First-principles data

anatase-phase TiO2 in which 2 Y and 1 Mo replace Ti atoms in a cell of 8 formula units, minimum-energy configuration among those examined, symmetry P1, at zero applied stress by r2SCAN+rVV10 (remark: not checked against measurements; the anatase cell is partly reconstructed) => largest displacement of O from its ideal site 1.26 Å
O-terminated TiN(111) with 1 ML O on the sites of the next N layer and H on 1/3 of the O atoms, reaction O-H* + MoO2Cl2 → O-MoO2Cl* + HCl, 0.93 nm² supercell, gas pressure 10 Pa by transition-state theory on r2SCAN+rVV10 (remark: not checked against measurements) => Arrhenius activation energy of desorption of the gaseous product (250 °C) 0.42 eV, log10 of the prefactor of desorption of the gaseous product in s⁻¹ (250 °C) 15.1, log10 of the rate constant of desorption of the gaseous product in s⁻¹ (250 °C) 11.0